Simulation summary

According to r²SCAN+rVV10, polar orthorhombic (Pca21) Hf0.5Zr0.5O2 with S on 3.12% of the anion sites (no applied stress, one SQS realization with cell contents Hf16Zr16O62S2) has a mean static permittivity (at fixed strain) of 23.9, a static permittivity along the long axis a (at fixed strain) of 21.3, a static permittivity along b (at fixed strain) of 25.2 and a static permittivity along the polar axis c (at fixed strain) of 25.2.

According to HSE06 on r²SCAN+rVV10 geometries, the P21/c monoclinic phase of Hf0.5Zr0.5O2 with Al dopants on 3.12% of cation sites and Ta co-dopants on 3.12% (no applied stress, one SQS realization with cell contents Hf15Zr15AlTaO64) (remark: not checked against measurements) has an energy relative to the polar Pca21 phase of -67.7 meV per formula unit.

According to DFT-PBEsol, H randomly substituted for N in hafnium nitride (#225) (N-site fraction 24%, overall site fraction 12.0/100) has a density of states at the Fermi level of 0.30 states/(eV atom).

According to scalar-relativistic LDA, the Fe + Cu system (two neutral atoms in free space) (lowest state found, E(AB) − E(A) − E(B)) (remark: not checked against measurements) has an interaction energy (0.25 Å apart) of 8032.1 eV, an interaction energy (0.3 Å apart) of 5190.6 eV, an interaction energy (0.35 Å apart) of 3543.0 eV, an interaction energy (0.4 Å apart) of 2473.5 eV, an interaction energy (0.45 Å apart) of 1692.6 eV and an interaction energy (0.5 Å apart) of 1180.5 eV.

At the transition-state theory on rev-vdW-DF2//r²SCAN+rVV10 level, the reaction [C4H7O]* + Ru(chd)(CO)3 → [C4H7O]Ru(chd)(CO)2* + CO (Ru(chd)(CO)3 = tricarbonyl(1,3-cyclohexadiene)ruthenium) at a full inhibitor layer of butanal (bound by butanal → C4H7O* + ½ H2; 3.8 per nm²), less one molecule per cell, on clean (0001) facet of Ru (1.57 nm² surface unit cell, gas-phase pressure of 10 Pa) (remark: not checked against measurements; from a constrained structure, not a true saddle; the top may be a constrained point on the way into the layer; with estimated vibrations) shows a log10 of the rate constant of the reaction from the adsorbed state in s⁻¹ (250 °C) of 5.8.

According to r²SCAN+rVV10, perovskite SrTiO3 with 1 Zn and 2 Ta both substituting for Ti per 8 formula units (most favorable arrangement found, P1 symmetry, no external stress) (remark: not checked against measurements; its symmetry isn't settled) has a mean bond length of Zn of 2.046 Å, a shortest bond of Zn of 2.040 Å, an effective coordination number of Zn of 6, a largest displacement of Zn from its ideal site of 0.01 Å and a largest displacement of O from its ideal site of 0.33 Å.

According to r²SCAN-D4//ωB97X-D3(BJ), gaseous GeF4(OH2) (name: aquatetrafluorogermanium) (remark: not checked against measurements) has a vertical ionization energy of 12.82 eV, a vertical electron affinity of 0.26 eV, an adiabatic electron affinity (the anion is in loosely held pieces) of 1.71 eV and an anion vertical detachment energy (the anion is in loosely held pieces) of 4.18 eV.

At the HSE06 on r²SCAN+rVV10 geometries level, rutile TiO2 with 1 Zr for Ti in 8 formula units (stress-free, space group C2/m) (remark: not checked against measurements) shows a calculated band gap of 3.5 eV.

At the DFT-r2SCAN level, a Zn atom (bonded to 4 O; 2.90 Å from the defect) at an O vacancy holding one H (charge +1; as H on metal; the missing O was bonded to 1 In, 1 Ga and 2 Zn; nearest metals Ga at 1.7 Å, In at 2.2 Å, Zn at 2.9 Å, Zn at 3.0 Å and Zn at 3.0 Å) in amorphous In-Ga-Zn oxide (In:Ga:Zn = 3:1:2) (remark: not checked against measurements; a learned potential made the glass; includes a lasting rearrangement of the glass; without the cell's charged background, about 0.2 eV higher per unit of positive charge; with the core hole its sign may differ) shows an initial-state Zn 1s binding-energy shift (relative to its element's mean in the defect-free film) of 0.23 eV and an initial-state Zn 1s binding-energy shift (relative to the same atom without the defect) of 0.08 eV.

At the scalar-relativistic r²SCAN level, the Ga + Cs system (two neutral atoms in free space) (different orbitals for different spins, lowest state found) shows a net number of unpaired spins (0.9 Å apart) of 2, a net number of unpaired spins (1 Å apart) of 2, a net number of unpaired spins (1.1 Å apart) of 2, a net number of unpaired spins (1.2 Å apart) of 2, a net number of unpaired spins (1.3 Å apart) of 2 and a net number of unpaired spins (1.4 Å apart) of 2.

According to LAK on r²SCAN geometries, an O atom (bonded to 1 In and 2 Zn; 3.23 Å from the defect) at interstitial H (charge -1; as H on metal; nearest metals In at 1.7 Å, In at 3.0 Å, Ga at 3.2 Å, In at 3.3 Å and Zn at 3.6 Å) in low-density amorphous InGaZnO4 (4.75 g/cm³) (remark: such values missed their lab check; a learned potential made the glass; usually not the lowest form at this charge) has a quadrupole coupling C_Q of ¹⁷O of 4.92 MHz.

At the r²SCAN ΔSCF on r²SCAN+rVV10 geometries level, a C atom (bonded to 2 H, C and S) of intact adsorbed EtSH on bare AlN(10-10) (coverage 1.08 per nm²) (remark: not checked against measurements; at best metastable, as a reacted form is lower) shows a core-level C 1s binding-energy shift (relative to C bonded to 2 H, C and S in gaseous EtSH) of -0.54 eV, an initial-state part of the C 1s shift (relative to C bonded to 2 H, C and S in gaseous EtSH) of 0.98 eV and a final-state (screening) part of the C 1s shift (relative to C bonded to 2 H, C and S in gaseous EtSH) of -1.52 eV.